DFT results

DFT-r2SCAN predicts that MgNi2Sn (space group Fm-3m) has a phonon cutoff energy of 36 meV.

DFT-r2SCAN predicts that Zr4Al3 (space group P6/mmm) has a phonon cutoff energy of 48 meV.

DFT-r2SCAN gives tetragonal Al2PrZn2 (space group I4/mmm, No. 139) a phonon cutoff energy of 36 meV.

PBEsol + spin-orbit coupling predicts that rock-salt CdTe (space group Fm-3m) has a phonon cutoff energy of 16 meV.

DFT-r2SCAN predicts that In2Ni3S2 shandite has a phonon cutoff energy of 50 meV.

DFT-r2SCAN predicts that tetragonal Al4Ge2IrY2 (space group I4/mmm, No. 139) has a phonon cutoff energy of 54 meV.

DFT-r2SCAN predicts that YMg2ZrAu4 (space group P4/mmm) has a phonon cutoff energy of 31 meV.

DFT-r2SCAN predicts that Ni2ZnGe (space group Fm-3m) has a phonon cutoff energy of 31 meV.

DFT-r2SCAN gives monoclinic tungsten mononitride (space group Cm, No. 8) a phonon cutoff energy of 89 meV.

DFT-r2SCAN gives tetragonal NTa2Zr (space group P4/nmm, No. 129) a phonon cutoff energy of 69 meV.

DFT-r2SCAN gives ZrNb3C4 (space group R-3m) a phonon cutoff energy of 83 meV.

DFT-r2SCAN gives tetragonal MoNi4 (space group I4/m, No. 87) a phonon cutoff energy of 36 meV.

PBEsol + spin-orbit coupling gives MgNi2Sb (space group Fm-3m) a phonon cutoff energy of 36 meV.

DFT-r2SCAN predicts that YCoSi2 (space group Cmcm) has a phonon cutoff energy of 53 meV.

DFT-r2SCAN predicts that orthorhombic N3ScTi2 (space group Immm, No. 71) has a phonon cutoff energy of 81 meV.

DFT-r2SCAN predicts that RhAuZn2 (space group P4/mmm) has a phonon cutoff energy of 27 meV.